tetragonal V$_4$N$_3$ (I4/mmm) was studied in PET-OMAD-S (machine-learned potential), where its volume equals 9.2 Å^3/atom.
Within PET-MAD-S 1.6 (machine-learned potential), hexagonal CsMo$_3$S$_3$ (P6$_3$/m) is found to have a volume of 24.4 Å^3/atom.
AgLiCdSiSeS3 (P1) was studied in PET-OMAD-S+D3(BJ) (machine-learned potential), where its volume equals 20.7 Å^3/atom.
InAu (Pm-3m) was studied in PET-OMAD-S (machine-learned potential), where its volume equals 20.1 Å^3/atom.
Within r2SCAN, tetragonal Hf$_4$ZrC$_5$ (I4/m) is found to have a volume of 12.6 Å^3/atom.
triclinic FePdPt$_3$ (P$\bar{1}$) was studied in PET-OMat-S (machine-learned potential), where its volume equals 15.0 Å^3/atom.
Within r2SCAN+D3(BJ)-ATM, hexagonal Ti$_4$GaC$_2$Se (P$\bar{6}$m2) is found to have a volume of 13.4 Å^3/atom.
SrNi2In2 (C2/m) was studied in PBEsol, where its volume equals 20.7 Å^3/atom.
Within HSE06, tetragonal Rb$_2$CdSnTe$_4$ (I$\bar{4}$2m) is found to have a volume of 37.8 Å^3/atom.
tetragonal WPtAg (P4/nmm) was studied in PBEsol, where its volume equals 15.7 Å^3/atom.
HfSeTe (P21/m) was studied in r2SCAN+D3(BJ), where its volume equals 28.5 Å^3/atom.
tetragonal PtIn$_5$ (I4/mcm) was studied in PBEsol, where its volume equals 22.6 Å^3/atom.